pristine (0001) facet of α-phase Al2O3, surface Al atom (bonded to 3 O, and to O of the adsorbate; 0.2 Å above the adsorbate-free surface's top heavy atom) beside reacted SiMe3(OH) (split into C2H7OSi (on Al and O) and CH3 (on Al)), coverage 0.73 per nm²
functional: HSE06 ΔSCF on r²SCAN+rVV10 geometries
remark: its lab check passed, but had no case like this; other products may be lower
core-level Al 2p3/2 binding-energy shift (relative to the substrate's own line): 0.01 eV